First-principles data

Calculations on MoF$_{6}$* on CO-precovered Mo(321), 7.2 CO nm⁻² (A = 1.11 nm²) with r2SCAN+rVV10//rev-vdW-DF2 (remark: a rough estimate, and no saddle; the path's top lies elsewhere) yield an energy to press the molecule through the layer, relative to the gas of 0.14 eV.